Relaxed structures from a DFT study of these cases:
- solid Al2Cu2(OiPr)10; molecular crystal, an ordered model of a disordered crystal
- gaseous Al2Cu2(OiPr)10; an ordered model of a disordered crystal

They can include metastable forms, forms that only their symmetry keeps from distorting, and reference structures, such as a clean host or a free molecule. Many lattices were held, and may come from another functional.

The crystal (AlCuC15H35O5), relaxed in rev-vdW-DF2 with the lattice free:
{"group": "P2_1/c", "cell": {"a": 9.981, "b": 15.811, "c": 15.856, "beta": 125.36}, "sites": [["Al", "4e", 0.3155, 0.1842, 0.7311], ["C", "4e", 0.0176, 0.2093, 0.7724], ["C", "4e", 0.0258, 0.1277, 0.7247], ["C", "4e", 0.1096, 0.056, 0.8028], ["C", "4e", 0.1412, 0.1237, 0.0431], ["C", "4e", 0.1743, 0.6559, 0.1252], ["C", "4e", 0.1968, 0.1477, 0.1521], ["C", "4e", 0.2459, 0.5962, 0.0853], ["C", "4e", 0.2729, 0.0722, 0.2254], ["C", "4e", 0.2841, 0.6044, 0.5398], ["C", "4e", 0.3064, 0.1486, 0.4993], ["C", "4e", 0.3147, 0.6439, 0.035], ["C", "4e", 0.4174, 0.1081, 0.6057], ["C", "4e", 0.4221, 0.6565, 0.8256], ["C", "4e", 0.4353, 0.6398, 0.461], ["C", "4e", 0.4525, 0.6138, 0.5597], ["Cu", "4e", 0.1056, 0.063, 0.5814], ["H", "4e", 0.0398, 0.0407, 0.835], ["H", "4e", 0.047, 0.7409, 0.2868], ["H", "4e", 0.0486, 0.699, 0.692], ["H", "4e", 0.0504, 0.0719, 0.0115], ["H", "4e", 0.0727, 0.6932, 0.0607], ["H", "4e", 0.085, 0.1784, 0.9907], ["H", "4e", 0.087, 0.1687, 0.1483], ["H", "4e", 0.0994, 0.6071, 0.8377], ["H", "4e", 0.1152, 0.5015, 0.2656], ["H", "4e", 0.1267, 0.6208, 0.1628], ["H", "4e", 0.1425, 0.2317, 0.833], ["H", "4e", 0.1852, 0.0192, 0.1978], ["H", "4e", 0.1945, 0.1105, 0.449], ["H", "4e", 0.2067, 0.5596, 0.4761], ["H", "4e", 0.2189, 0.6843, 0.9719], ["H", "4e", 0.2213, 0.6661, 0.5188], ["H", "4e", 0.2351, 0.0739, 0.8671], ["H", "4e", 0.2481, 0.1028, 0.0446], ["H", "4e", 0.2692, 0.7002, 0.182], ["H", "4e", 0.2716, 0.2127, 0.5073], ["H", "4e", 0.296, 0.5805, 0.609], ["H", "4e", 0.3111, 0.0897, 0.3036], ["H", "4e", 0.3441, 0.6276, 0.7484], ["H", "4e", 0.3467, 0.5596, 0.1516], ["H", "4e", 0.3538, 0.6564, 0.8607], ["H", "4e", 0.3592, 0.599, 0.0031], ["H", "4e", 0.367, 0.6999, 0.4319], ["H", "4e", 0.3687, 0.5915, 0.4001], ["H", "4e", 0.3707, 0.1541, 0.4618], ["H", "4e", 0.3821, 0.0502, 0.2302], ["H", "4e", 0.4169, 0.6852, 0.0916], ["H", "4e", 0.4434, 0.1496, 0.024], ["H", "4e", 0.4443, 0.042, 0.5973], ["H", "4e", 0.4478, 0.7228, 0.8178], ["H", "4e", 0.4849, 0.0513, 0.9147], ["O", "4e", 0.1092, 0.1447, 0.6761], ["O", "4e", 0.1259, 0.534, 0.0149], ["O", "4e", 0.3131, 0.2144, 0.1897], ["O", "4e", 0.3346, 0.1043, 0.6565], ["O", "4e", 0.4527, 0.1756, 0.8631]]}

A free molecule (2 Al, 30 C, 2 Cu, 70 H and 10 O atoms), relaxed in rev-vdW-DF2:
114
pbc="F F F"
H -3.78 -5.886 3.782
H -5.202 -4.827 3.6
H -4.167 -4.686 5.053
H -1.248 -3.131 3.186
H -1.414 -4.878 3.523
H -1.788 -3.679 4.797
H -5.58 -3.63 -2.925
H -4.923 -2.247 -3.856
H -5.599 -1.994 -2.221
H -1.819 -4.054 -2.665
H -2.691 -3.491 -4.118
H -3.32 -4.875 -3.173
H 3.78 5.886 -3.782
H 5.202 4.827 -3.6
H 4.167 4.686 -5.053
H 1.248 3.131 -3.186
H 1.414 4.878 -3.523
H 1.788 3.679 -4.797
H 5.58 3.63 2.925
H 4.923 2.247 3.856
H 5.599 1.994 2.221
H 1.819 4.054 2.665
H 2.691 3.491 4.118
H 3.32 4.875 3.173
H -1.558 -5.483 -0.708
H -1.012 -5.561 0.988
H 0.079 -6.083 -0.33
H 1.434 -2.686 0.682
H 1.889 -4.401 0.502
H 0.784 -3.912 1.819
H -5.239 -1.744 2.092
H -5.496 -1.775 0.324
H -6.088 -0.395 1.293
H -2.987 0.999 -0.378
H -4.74 1.259 -0.186
H -4.154 -0.113 -1.167
H 1.558 5.483 0.708
H 1.012 5.561 -0.988
H -0.079 6.083 0.33
H -1.434 2.686 -0.682
H -1.889 4.401 -0.502
H -0.784 3.912 -1.819
H 5.239 1.744 -2.092
H 5.496 1.775 -0.324
H 6.088 0.395 -1.293
H 2.987 -0.999 0.378
H 4.74 -1.259 0.186
H 4.154 0.113 1.167
H 2.163 -1.878 -2.626
H 2.007 -0.165 -3.131
H 1.259 -1.456 -4.107
H -1.003 -0.182 -3.879
H -1.65 0.135 -2.249
H -0.225 1.042 -2.84
H -2.163 1.878 2.626
H -2.007 0.165 3.131
H -1.259 1.456 4.107
H 1.003 0.182 3.879
H 1.65 -0.135 2.249
H 0.225 -1.042 2.84
H -3.706 -2.834 3.451
H -3.102 -1.983 -2.164
H 3.706 2.834 -3.451
H 3.102 1.983 2.164
H 0.189 -3.753 -1.194
H -3.754 0.243 1.859
H -0.189 3.753 1.194
H 3.754 -0.243 -1.859
H -0.32 -1.985 -2.285
H 0.32 1.985 2.285
O -3.383 -4.106 1.842
O -3.827 -3.505 -0.934
O 3.383 4.106 -1.842
O 3.827 3.505 0.934
O -1.163 -2.987 0.167
O -2.87 -1.353 0.906
O 1.163 2.987 -0.167
O 2.87 1.353 -0.906
O 0.516 -0.754 -0.881
O -0.516 0.754 0.881
C -4.166 -4.871 3.967
C -1.852 -3.885 3.717
C -5.018 -2.685 -2.849
C -2.818 -3.897 -3.101
C 4.166 4.871 -3.967
C 1.852 3.885 -3.717
C 5.018 2.685 2.849
C 2.818 3.897 3.101
C -0.691 -5.35 -0.043
C 1.067 -3.719 0.772
C -5.27 -1.124 1.183
C -3.956 0.489 -0.266
C 0.691 5.35 0.043
C -1.067 3.719 -0.772
C 5.27 1.124 -1.183
C 3.956 -0.489 0.266
C 1.49 -1.136 -3.079
C -0.724 0.057 -2.84
C -1.49 1.136 3.079
C 0.724 -0.057 2.84
C -3.303 -3.85 3.233
C -3.648 -2.954 -2.229
C 3.303 3.85 -3.233
C 3.648 2.954 2.229
C -0.126 -3.937 -0.147
C -3.948 -0.391 0.977
C 0.126 3.937 0.147
C 3.948 0.391 -0.977
C 0.206 -1.01 -2.269
C -0.206 1.01 2.269
Al -2.94 -3.129 0.499
Al 2.94 3.129 -0.499
Cu -1 -1.047 0.327
Cu 1 1.047 -0.327
